First-principles data

According to LAK on r²SCAN geometries, a Zn atom (bonded to 4 O at 1.95 to 1.98 Å) in low-density amorphous InGaZnO4 (5.24 g/cm³) (quenched, defect-free, sample ID 8) (remark: such values missed their lab check; a learned potential made the glass) has a quadrupole coupling C_Q of ⁶⁷Zn of 16.9 MHz.